{"formula": "ZrSnS4", "case": "sheet, +1% uniaxial strain in its plane, at right angles to a shortest lattice vector", "xc": "PBE", "electron affinity [eV]": 6.29}
{"formula": "L12 AgPt3", "experiment": "a = 3.9 Å (AuCu3 I type (L1_2))", "xc": "PBE", "mass density [g/cc]": 18.04, "mean nearest-neighbour distance [Å]": 2.826, "lattice parameter along the a axis [Å]": 3.996, "mean bond length between the Ag site and its 12 nearest neighbours [Å]": 2.826}
{"formula": "ordered Ba0.5Ca0.5Mg2P2", "sg": "P2/m", "case": "(100)-plane biaxial strain: +3%", "xc": "PBEsol", "conduction-band effective mass [m0]": 0.36}
{"formula": "R-Nb2O5", "sg": "C2/m", "experiment": "Nb2O5 (phase not stated): density 4.47 g/cm³ (given as specific gravity)", "xc": "PBE+D3(BJ)", "mass density [g/cc]": 4.478, "mean nearest-neighbour distance [Å]": 1.861, "lattice parameter along the a axis [Å]": 12.94, "length of lattice vector b [Å]": 3.825, "cell length c [Å]": 3.983, "angle between the a and c axes of the conventional cell [degrees]": 90.66}